First-principles data

compound  case  method  remark  quadrupole coupling C_Q of ⁶⁷Zn [MHz]  field-gradient asymmetry η
InGaZnO$_4$ (amorphous, low density, 5.53 g/cm³)  Zn atom (bonded to 4 O; 3.52 Å from the defect) at an O vacancy (charge +2; the missing O was bonded to 3 In and 1 Zn; nearest metals In at 2.2 Å, In at 2.4 Å, In at 2.8 Å, In at 3.3 Å and Zn at 3.5 Å)  r²SCAN  such values missed their lab check; a learned potential made the glass; includes a lasting rearrangement of the glass; the sign means little, as η is near 1  -21.1  0.91